Simulation summary

Crystal & Space group & Theory & Average phonon frequency of the Y atoms [cm-1] & Average phonon frequency of the Ru atoms [cm-1] & Average phonon frequency of the O atoms [cm-1] \\
\hline
orthorhombic O$_7$RuY$_3$ & Amm2, no. 38 & r²SCAN & 177 & 268 & 415 \\